Computed values

TiZrCu (I4mm) was studied in DFT-r2SCAN, where its ΔHf equals -0.12 eV per atom.

Within DFT (LDA), Zr3AuZn2 (P4mm) is found to have a ΔHf of -0.30 eV per atom.

PbSnZn2Sb4 (I-4) was studied in PBEsol+D3 (remark: doubtful: it includes the strain energy of another functional's geometry), where its ΔHf equals 0.06 eV per atom.

In3NPAs (P3m1) was studied in SCAN (remark: doubtful: it includes the strain energy of another functional's geometry), where its ΔHf equals -0.06 eV per atom.

Within DFT-PBEsol, KCs4F5 (I4) is found to have a ΔHf of -2.66 eV per atom.

SbGaPAs (R3m) was studied in DFT-r2SCAN, where its ΔHf equals -0.02 eV per atom.

Within DFT-HSE06, Cd4SeTe3 (P3m1) is found to have a ΔHf of -0.63 eV per atom.

Within DFT-r2SCAN, ZnPbSe2 (Pmn2_1) is found to have a ΔHf of -0.68 eV per atom.

In3Al2N5 (Imm2) was studied in PET-OMAD-S (machine-learned potential), where its ΔHf equals -0.56 eV per atom.

Nb3C2 (R3m) was studied in optB88-vdW (remark: doubtful: it includes the strain energy of another functional's geometry), where its ΔHf equals -0.54 eV per atom.

Within DFT-HSE06, PbHgF6 (R-3) is found to have a ΔHf of -1.79 eV per atom.

Within DFT-r2SCAN, InNaS (Cmcm) is found to have a ΔHf of -0.94 eV per atom.